Calculated properties

- germanium, B_Ge-Oᵢ, at the measured lattice, charge -1, C1 but nearly Cs symmetry, local vibrational mode: the 2nd highest of 5, shared by the defect's O and B: PBEsol harmonic wavenumber (64-site cell, one k-point) 556 cm-1
- HfSiO4 (I41/amd), Sb on Hf's site, net spin 0 μB at charge -3 and 1 μB at charge -4: DD-r²SCAN (remark: one charge is never the lowest (negative U)) mass-weighted displacement ΔQ between the charge states (-3/-4) 3.90 amu^½ Å, largest displacement of an atom between the charge states (-3/-4) 0.28 Å
- (001)-oriented silicon with a clean 2×1 surface, reaction GeH3SiH3(g) → GeH2SiH3* + H* (dissociative adsorption) at facing atoms of two dimer rows (bare Si and bare Si), lateral cell size 2.36 nm²: rev-vdW-DF2//r²SCAN+rVV10 (remark: not checked against measurements) adsorption energy before reaction (negative if bound) -0.71 eV
- InF₃(01-12), ligand transfer F* + CCl4 → Cl* + CFCl3, which hands Cl to a top In atom (originally bonded to 6 F), A = 1.17 nm² per surface cell: RPBE//r²SCAN+rVV10 (remark: r2SCAN+rVV10 missed its lab check on barriers; the saddle may be that of another motion) activation barrier (from the adsorbed state) 1.16 eV, transition-state energy (relative to the separated reactants) 1.48 eV, reverse barrier (from the adsorbed products) 1.15 eV
- dissociative attachment process e + NbBr₅ → Br + NbBr₄⁻ in the gas phase: CCSD(T)//ωB97X-D3(BJ) (remark: not checked against measurements; a large triples correction) thermochemical threshold energy at 0 K -0.63 eV
- a-In-Zn-O (cation ratio In:Zn = 1:2), O atom (bonded to 2 In and 2 Zn; to 2 In and 3 Zn without the defect; 3.14 Å from the defect) at an O vacancy (charge 0; the missing O was bonded to 2 In and 2 Zn; nearest metals Zn at 2.1 Å, Zn at 2.2 Å, In at 2.3 Å, In at 2.6 Å and Zn at 3.3 Å): LAK on r²SCAN geometries (remark: such values missed their lab check; a learned potential made the glass; the sign means little, as η is near 1) quadrupole coupling C_Q of ¹⁷O -2.64 MHz
- a Ga vacancy near the interface of SiO2 on the polar faces of GaN, 5.9 Å into the GaN from interface 1, the Ga face, (0001), of GaN against SiO2, at a site bonded to 4 N: HSE06 (remark: one site in one model; shallow levels aren't counted; the defect moves or rebonds away from this site) stable charge with the Fermi level at the VBM of GaN 4 e, stable charge with the Fermi level at the CBM of GaN -3 e
- single Nb adatom at a close-packed step of fcc Co(100): r²SCAN+rVV10 (remark: this method missed its lab check on metal adatoms; the adatom is metastable, as it's lower once it enters or rearranges the surface) adsorption energy at the step's foot, from the free atom (negative if bound) -5.825 eV
- amorphous Ga-Zn oxide (Ga:Zn = 1:1), Ga atom (bonded to 4 O at 1.81 to 1.93 Å), defect-free, quenched sample 7: HSE06 on r²SCAN geometries (remark: such values missed their lab check; a learned potential made the glass) quadrupole coupling C_Q of ⁷¹Ga 18.0 MHz
- a-Ga-Zn-O (cation ratio Ga:Zn = 1:2), O atom (bonded to 1 Ga and 3 Zn; 3.98 Å from the defect) at interstitial H (charge -1; as a hydroxyl; nearest metals Ga at 2.3 Å, Ga at 2.5 Å, Ga at 2.5 Å, Zn at 3.0 Å and Zn at 3.5 Å): LAK on r²SCAN geometries (remark: such values missed their lab check; a learned potential made the glass; metals trap two of the electrons, and in HSE06 such forms are almost never as stable as charge +1) quadrupole coupling C_Q of ¹⁷O 3.06 MHz
- surface step Al(C₂H₅)₃(ads) → Al(C₂H₅)₂(ads) + C₂H₅(ads) on Al/Rh-terminated RhAl(110) with a preadsorbed F coverage of 9.9 nm⁻², lateral cell area: 1.01 nm²: optB88-vdW//rev-vdW-DF2 (remark: the same calculation in rev-vdW-DF2 missed its lab check on clean surfaces' barriers; the surface itself rearranges; the layer rearranges into a lower form than its reference; it may split as it lands; the layer has a lower arrangement that the search missed; counts from the reactant's rearranged layer; the top may be too high, as its layer is in a higher form than the reactant's; the search may have missed a lower arrangement of the layer; may include a further rebuilding of the surface) activation barrier from the adsorbed reactant 0.06 eV
- monoclinic HfO2 (P21/c), interstitial Ta, in its lowest form at each charge: DD-r²SCAN (remark: the supercell may bias an open shell's anisotropy; not checked against measurements) slope of the formation energy with tensile biaxial strain in the (001) plane (charge 0) -255 meV/%, slope of the formation energy with tensile strain under uniaxial stress along [100] (charge 0) -119 meV/%
- O-site vacancy in 5:1 In:Hf amorphous oxide (cation atomic ratio), averaged over 7 sites whose O site has 3 In and 1 Hf neighbours: HSE06 (remark: a learned potential made the glass; not checked against measurements) lowest single-hop barrier (charge +2, the vacancy moves) 0.44 eV
- Zn₂SnO₄ (P₄₁₂₂) with 6.25% of the O sites occupied by Cl (3.1×10²¹ cm⁻³), periodic array of neutral dopants, site beside 3 Zn and 1 Sn, at the undoped r2SCAN lattice, no spin-orbit coupling: LAK on r²SCAN geometries (remark: not checked against measurements) band velocity relative to the undoped band's (corrected for the array's band folding, at the Fermi surface) 0.94, spectral weight kept by the unfolded band (at the Fermi surface) 90 %, share of the band on Cl (at the Fermi surface) 3.6 %, share of the band on the replaced atom before doping (at the Fermi surface) 3.4 %
- bare Pt(111), Cl atom (in Cl2Ti; bonded to Ti; one of 2 alike) of the adsorbed product of the step TiCl3* → TiCl2* + Cl* (earlier: TiCl4 dissociates at its bond to Cl), coverage 0.94 per nm²: r²SCAN ΔSCF on r²SCAN+rVV10 geometries (remark: its lab check passed, but had no case like this; the program warned about the relaxation's electronic state; the product may have lower forms) core-level Cl 2p3/2 binding energy (from the Fermi level, calibrated to one measured line) 197.90 eV
- amorphous In-Ga-Zn oxide (In:Ga:Zn = 2:3:1), O atom (bonded to 1 In, 1 Ga and 2 Zn; to 1 Ga and 2 Zn without the defect; 3.22 Å from the defect) at an O vacancy holding two H (charge +2; as one H on metal and a hydroxyl; the missing O was bonded to 2 In and 1 Ga; nearest metals Ga at 1.8 Å, In at 2.1 Å, In at 2.5 Å, Ga at 2.9 Å and Zn at 3.1 Å): r2SCAN (remark: such values missed their lab check; a learned potential made the glass) quadrupole coupling C_Q of ¹⁷O 2.20 MHz, field-gradient asymmetry η 0.76
- gas-phase ion-pair formation e⁻ + MnCp(CO)2(NH3) → MnCp(CO)2⁻ + NH3⁺ + e⁻: r²SCAN-D4//ωB97X-D3(BJ) (remark: not checked against measurements; the double hybrid and the other functionals disagree) thermochemical threshold energy at 0 K 9.51 eV
- the reaction H2* → 2 H* on Mo(321) precovered with 7.2 Cl per nm², 1.11 nm² cell: harmonic transition-state theory on r²SCAN+rVV10//rev-vdW-DF2 (remark: the same calculation in rev-vdW-DF2 missed its lab check on clean surfaces' barriers) log10 of the forward rate constant in s⁻¹ (200 °C) 13.0, log10 of the forward rate constant in s⁻¹ (300 °C) 13.1, log10 of the forward rate constant in s⁻¹ (400 °C) 13.1, log10 of the backward rate constant in s⁻¹ (300 °C, per site at unit coverages) 4.0, log10 of the reaction probability per collision from the gas (300 °C, if the layer doesn't block it) 0.0
- zinc blende GaN with Cr on 25% of the cation sites, stress-free, one quasi-random Ga36Cr12N48 cell: HSE06 on r²SCAN+rVV10 geometries (remark: this method missed its lab check) calculated band gap (counting any defect levels) 0.93 eV
- magnesium monoxide, Ga_Mg-Hᵢ, charge -1, spin 1/2, about C3v symmetry, nucleus: H with 1 Ga at 1.61 Å and 3 Mg at 1.84 Å, part of the defect, 1.61 Å from the atom with the most spin: HSE06 (remark: this charge is never the stable one) isotropic ¹H hyperfine coupling a 196 MHz, axial ¹H hyperfine coupling b (A∥ = a + 2b) 1.45 MHz, net spin on the atom (in its Voronoi cell) 0.097 electrons, net s spin on the atom (in its PAW sphere) 0.049 electrons, net p spin on the atom (in its PAW sphere) 0.001 electrons
- CoSi2 (Fm-3m), In migration by the interstitial mechanism: optB86b-vdW on r²SCAN geometries (remark: not checked against measurements) migration barrier (in all three dimensions) 2.41 eV, solution energy at the highest saddle (against bulk In) 5.70 eV, energy of the true interstitial above the lowest form, where it takes a host atom's site 1.45 eV, migration barrier as a true interstitial, never resting on a host atom's site 2.94 eV
- (0001) face of wurtzite-structure ZnO after hydroxylation, carrying 5.6 OH bridges per nm², surface Zn atom (bonded to 3 O, and to N of the adsorbate; 1.3 Å below the adsorbate-free surface's top heavy atom; one of 3 alike) beside the adsorbed product of the step OH* + N2H4 → NHNH2* + H2O, coverage 0.92 × 10¹⁴ cm⁻²: HSE06 ΔSCF on r²SCAN+rVV10 geometries (remark: the slab has an unscreened polarization field; the slab's own field lowers the top's lines by roughly 0.2 eV against the substrate's; the product may have lower forms) core-level Zn 2p3/2 binding-energy shift (relative to the substrate's own line) 0.21 eV
- Si–N bond cleavage in SiH(OH)₂-NHSiH₃ (a silicon nitride cluster model) by HF₂⁻ with NH₄⁺ in aqueous solution, 1 M pre-complexed etchant, +3 explicit H2O, associative route: ωB97M-V/SMD//B3LYP-D4 (remark: this method missed its lab check; ωB97M-V's Si-N barriers are far below those from measured etch rates) gas-phase electronic part of the Gibbs energy barrier at 25 °C -21.6 kJ/mol, continuum solvation part of the Gibbs energy barrier at 25 °C -2.0 kJ/mol, zero-point part of the Gibbs energy barrier at 25 °C 12.2 kJ/mol, thermal enthalpy part of the Gibbs energy barrier at 25 °C -5.9 kJ/mol, entropic (-TΔS) part of the Gibbs energy barrier at 25 °C 65.8 kJ/mol
- the gas-phase protolysis RuCl4 + HN(CH3)2 → Ru(N(CH3)2)Cl3 + HCl: ωB97X-D3(BJ) Ru-N distance (new bond in the first product) 1.77 Å, Ru-N Mayer bond order (new bond in the first product) 1.29, Hirshfeld charge on the Ru in the first product 0.50 e, H-Cl distance (new bond in the second product) 1.28 Å, H-Cl Mayer bond order (new bond in the second product) 0.99
- GaN(10-10) terminated by one OH per top Ga and one H per top N, loaded with 6.1 HCl/nm², removal of one surface atom as GaCl3(g), A = 0.99 nm² per surface cell: RPBE//r²SCAN+rVV10 (remark: not checked against measurements; a rebuilt layer, which a real surface needn't reach; an upper bound) removal energy (at the easiest site found, with any ligands taken from the surface) 0.28 eV
- ligand redistribution Al(C₂H₅)Cl₂(g) + Zn(C₂H₅)₂(g) → Al(C₂H₅)₂Cl(g) + Zn(C₂H₅)Cl(g): ωB97X-D3(BJ) Al-C distance (new bond in the first product) 1.95 Å, Al-C Mayer bond order (new bond in the first product) 1.06, Hirshfeld charge on the Al in the first product 0.56 e, Zn-Cl distance (new bond in the second product) 2.11 Å, Zn-Cl Mayer bond order (new bond in the second product) 1.02, Hirshfeld charge on the Zn in the second product 0.50 e
- bare InP(110) following chlorine adsorption, 10.9 × 10¹⁴ cm⁻² Cl added, reaction 1/2 Cl2(g) → Cl(surface), A = 1.47 nm² per surface cell: rev-vdW-DF2//r²SCAN+rVV10 (remark: r2SCAN+rVV10 missed its lab check on metals; a rebuilt layer, which a real surface needn't reach) mean reaction energy (from zero up to this coverage) -1.61 eV, mean reaction energy (from 8.2 per nm² up to this coverage) -1.57 eV
- wurtzite AlN (P63mc), Co on Al's site, charge 0, spin 2, about Cs symmetry: PBEsol on HSE06 geometries (remark: not a gapped ground state in this method) net spin on all the Al atoms 0.17 electrons, net spin on all the Co atoms 2.74 electrons, net spin on all the N atoms 1.10 electrons
- gas-phase dissociative ionization Pd(OH)(hfac) + e⁻ → Pd(OH) + hfac⁺ (rearranged) + 2 e⁻, hfac: hexafluoroacetylacetonato: ωB97M-V//ωB97X-D3(BJ) (remark: not checked against measurements) thermochemical threshold energy at 0 K 12.83 eV
- extra lanthanum atom in porous organosilicate glass (SiCOH) with a 2:3 methyl-to-Si ratio, charge state +1, EF at midgap, averaged over the lowest-energy site of each cell: PBEsol on r²SCAN geometries (remark: not checked against measurements; the glass is a bond-switching model) solution energy (against bulk La) -0.72 eV, solution energy (against a free La atom) -5.46 eV
- water-phase oxidation of Ge-H in the germanium model cluster GeH₂(GeH₃)-H by H₂O₂ with HF, concerted oxidation pathway, 3 extra explicit waters, 1 mol L⁻¹ pre-associated etchant: r²SCAN-D4/SMD//B3LYP-D4 (remark: this method missed its lab check; the change with temperature is unreliable; B3LYP-D4 and ωB97M-V disagree, so the saddle may be misplaced; ωB97M-V's barriers for Ge and SiGe are far above those from measured etch rates) log10 of the Eyring rate per bond in s⁻¹ (80 °C, 1 mol/L of preassociated etchant) -1.0
- F-decorated N dangling bond at an Si–N–Si site close to the Si₃N₄-on-Si(001) interface, 4.1 Å deep in a-Si₃N₄, measured from interface 2: HSE06 (remark: one site in one model) net spin moment (charge state 0) 0.00 μB, length of the F atom's shortest bond, to N (charge state 0) 1.413 Å, intrinsic atomic orbital (IAO) charge of the F atom (charge state 0) -0.21 e